{"formula": "TlBiSSe", "sg": "R3m", "case": "Cd substituting for Tl, 1 in 7", "xc": "r2SCAN", "lattice constant a [Å]": 4.285, "lattice constant c [Å]": 21.35, "mean distance from the doped site to its 6 nearest neighbours [Å]": 2.887, "change in volume per atom [%]": -1.446}
{"formula": "Ba2Au3Si", "sg": "Pmm2", "xc": "r2SCAN", "lattice constant a [Å]": 4.558, "lattice constant b [Å]": 4.592, "lattice constant c [Å]": 7.996}
{"formula": "ordered Sc0.75In0.25N", "sg": "Cmmm, no. 65", "case": "C_N center (site 3 of 4), substitution level 1/16", "xc": "r2SCAN", "lattice constant a [Å]": 6.431, "lattice constant b [Å]": 12.88, "lattice constant c [Å]": 4.560, "mean distance from the doped site to its 6 nearest neighbours [Å]": 2.287, "change in volume per atom [%]": 0.765}
{"formula": "ZrIn2Al", "sg": "I4/mmm", "case": "Si substituting for Al, 1 in 9", "xc": "r2SCAN", "lattice constant a [Å]": 4.123, "lattice constant c [Å]": 9.682, "mean distance from the doped site to its 12 nearest neighbours [Å]": 3.077, "change in volume per atom [%]": -0.287}
{"formula": "RuPt2Al4", "sg": "R-3m, no. 166", "xc": "r2SCAN", "lattice constant a [Å]": 4.213, "lattice constant c [Å]": 20.59}
{"formula": "cubic perovskite BaNbO3", "sg": "Pm-3m, no. 221", "case": "Rb_Ba center, substitution level 1/8", "xc": "r2SCAN", "lattice constant a [Å]": 4.092, "mean distance from the doped site to its 12 nearest neighbours [Å]": 2.926, "change in volume per atom [%]": -0.562}
{"formula": "platinum sesquisulfide", "sg": "C2/m, no. 12", "case": "Se_S center (site 3 of 3), substitution level 1/18", "xc": "r2SCAN+D3(BJ)", "lattice constant a [Å]": 6.199, "lattice constant b [Å]": 3.579, "lattice constant c [Å]": 16.33, "mean distance from the doped site to its 3 nearest neighbours [Å]": 2.420, "change in volume per atom [%]": 0.618}
{"formula": "ordered In2S1.5Se1.5", "sg": "Cm, no. 8", "xc": "HSE06", "lattice constant a [Å]": 13.45, "lattice constant b [Å]": 4.082, "lattice constant c [Å]": 11.63}
{"formula": "TiTa3Co7Cu", "sg": "P3m1", "xc": "r2SCAN", "remark": "doubtful", "lattice constant a [Å]": 4.736, "lattice constant c [Å]": 7.925}
{"formula": "CaZn2", "sg": "P63/mmc", "case": "Mg substituting for Zn (6-fold site), 1 in 24", "xc": "r2SCAN", "lattice constant a [Å]": 5.574, "lattice constant c [Å]": 8.836, "mean distance from the doped site to its 6 nearest neighbours [Å]": 2.790, "change in volume per atom [%]": 1.710}
{"formula": "ZrTiN2", "sg": "P-3m1", "xc": "r2SCAN", "lattice constant a [Å]": 3.124, "lattice constant c [Å]": 15.30, "density [g/cm³]": 6.436, "mean distance to the nearest neighbour [Å]": 2.200, "shortest distance between two atoms [Å]": 2.157}
{"formula": "In3Se4", "case": "sheet", "xc": "r2SCAN", "lattice constant a [Å]": 4.009, "height between the outermost atoms [Å]": 9.769}
{"formula": "LaZnAsN", "sg": "P63mc, no. 186", "xc": "r2SCAN", "lattice constant a [Å]": 4.010, "lattice constant c [Å]": 11.79, "density [g/cm³]": 5.931, "mean distance to the nearest neighbour [Å]": 2.187, "shortest distance between two atoms [Å]": 1.925}
{"formula": "ordered PbS0.75Se0.25", "sg": "P-1, no. 2", "case": "As_Se center, substitution level 1/4", "xc": "PBEsol", "lattice constant a [Å]": 4.190, "lattice constant b [Å]": 9.392, "lattice constant c [Å]": 11.11, "mean distance from the doped site to its 6 nearest neighbours [Å]": 2.941, "change in volume per atom [%]": -1.096}
{"formula": "AlB2-type titanium diboride", "case": "S_B center, substitution level 1/16", "xc": "r2SCAN", "lattice constant a [Å]": 3.065, "lattice constant c [Å]": 3.250, "mean distance from the doped site to its 3 nearest neighbours [Å]": 1.904, "change in volume per atom [%]": 3.188}
{"formula": "LiNbO3-type magnesium titanate", "case": "Fe_Mg center, substitution level 1/8", "xc": "r2SCAN", "lattice constant a [Å]": 5.074, "lattice constant c [Å]": 13.73, "mean distance from the doped site to its 6 nearest neighbours [Å]": 2.098, "change in volume per atom [%]": 0.129}